First-principles data

r²SCAN+U run on BaLaCoRuO6 (No. 146) finished: density = 6.94 g/cm^3, formation energy with respect to competing phases = 24 meV atom⁻¹
DFT (r2SCAN) run on Sr2MnOS3 (No. 1) finished: theoretical Eg = 2.18 eV
SCAN run on GaRuO4 (No. 113) finished: heat of formation = -1.48 eV atom⁻¹
DFT-PBEsol run on Cr5Si3 (No. 193) finished: theoretical Eg = 0.00 eV; vs experiment: Cr5Si3 (I4/mcm): band gap = 0 eV (metallic, no gap)
hybrid DFT (HSE06) run on ordered Ge0.5Si0.5S2 (No. 82) finished: theoretical Eg^dir = 3.81 eV
DFT (r2SCAN) run on SrTiIrO6 (No. 149) (remark: the magnetic order is undecided) finished: largest local moment = 1.14 μ_B, saturation magnetization = 0.00 T
DFT (r2SCAN) run on Ir5Bi (P4/nmm) finished: density = 19.50 g/cm^3, formation energy with respect to competing phases = 327 meV atom⁻¹, atomization energy per atom = 6.00 eV atom⁻¹, total DOS at the Fermi energy = 0.93 per eV per atom
r²SCAN+rVV10 run on Ag2TaSbO6 (No. 61) finished: density = 8.05 g/cm^3, atomization energy per atom = 5.16 eV atom⁻¹
r²SCAN+U run on TiVO4 (No. 65) finished: largest local moment = 0.83 μ_B, saturation magnetization = 0.00 T, energy gain of the FM state over the most stable alternative spin configuration = -2 meV per magnetic atom
r²SCAN+rVV10 run on Re(NH3)2O(OH)2·2H2O (C2/m) finished: density = 3.25 g/cm^3, formation energy with respect to competing phases = 45 meV atom⁻¹, atomization energy per atom = 3.83 eV atom⁻¹, total DOS at the Fermi energy = 0.04 per eV per atom
DFT (r2SCAN) run on Ag2SiO3(O2) (C2/m) finished: theoretical Eg^dir = 0.60 eV
DFT (r2SCAN) run on L10 platinum manganese(112) surface finished: surface energy γ = 2.07 J m⁻²
DFT (r2SCAN) run on HfZr2C (No. 8) finished: heat of formation = -0.56 eV atom⁻¹
DFT (r2SCAN) run on Ca3RuInP4 (No. 8) finished: mean atomic volume = 21.7 Å³ per atom
DFT (r2SCAN) run on Sn2C (Pmma) (remark: the magnetic order is undecided) finished: net spin moment = 0.04 μB/atom
DFT (r2SCAN) run on CaTh2Sc (No. 166) finished: density = 7.19 g/cm^3, formation energy with respect to competing phases = 142 meV atom⁻¹, atomization energy per atom = 4.36 eV atom⁻¹, total DOS at the Fermi energy = 1.55 per eV per atom
DFT (r2SCAN) run on Cu2Ga2O5 (No. 36) finished: density = 6.63 g/cm^3, formation energy with respect to competing phases = 145 meV atom⁻¹, atomization energy per atom = 4.43 eV atom⁻¹
DFT (r2SCAN) run on Cu12GeV4S16(10-10) surface (No. 160) finished: surface energy γ = 0.36 J m⁻²
r²SCAN+DMFT at 600 K with a fixed double counting run on Mn2NiCu (No. 139), double counting: fixed, bands: r2scan, kelvin: 600 finished: relative DMFT spectral weight of the magnetic ions at the poorer gap edge (taken as 0 for no gap or a gap set by a wide band) = 0.00 %, average long-lived magnetic moment of the Mn atoms from DMFT = 3.12 μ_B
r²SCAN+rVV10 run on YMo2N5 (C2/c) finished: heat of formation = -1.00 eV atom⁻¹
DFT (r2SCAN) run on CuZn (No. 51), no spin finished: density = 8.60 g/cm^3, atomization energy per atom = 2.79 eV atom⁻¹, total DOS at the Fermi energy = 0.246 per eV per atom; vs experiment: CuZn (zhanghengite, Pm-3m): density = 8.32 g/cm³ (calculated from X-ray cell)
DFT (r2SCAN) run on Ta2MoN5 (No. 5) finished: mean atomic volume = 12.5 Å³ per atom
DFT (r2SCAN) run on Zn2InN (No. 25) finished: theoretical Eg = 0.00 eV
DFT (r2SCAN) run on ScW2Re2C4(01-12) surface (No. 164) finished: workfunction = 4.29 eV